| Crystal | Space group | Theory | Net moment [μB per atom] |
|---|---|---|---|
| BaRhNbO6 | C2, No. 5 | r2SCAN meta-GGA | 0.0 |
| Sc2FeAl8 | P4/mmm | r2SCAN meta-GGA | 0.0 |
| RbMn2PuBr8 | P-3 | r2SCAN+U+rVV10 | 0.0 |
| Na2MnU2(C2O4)6·4H2O | P-1, No. 2 | r2SCAN+U | 0.2 |
| Hf4FeCu | P4/mmm, No. 123 | r2SCAN meta-GGA | 0.0 |
| ScFeCo2Sb2 | Pmn21, No. 31 | r2SCAN meta-GGA | 0.5 |
| Ac4MgCr3O12 | P-1, No. 2 | r2SCAN+U | 0.1 |
| TiPdSn | P63/mmc, No. 194 | r2SCAN meta-GGA | 0.0 |
| FeCo4Ge | C2/m, No. 12 | r2SCAN meta-GGA | 1.6 |
| clinoatacamite tribasic copper chloride | - | r2SCAN+U | 0.0 |
| CuCr(PO4)2 | P21/m, No. 11 | r2SCAN+U | 0.0 |
| Ag6(PF6)F6 | R-3, No. 148 | r2SCAN meta-GGA | 0.1 |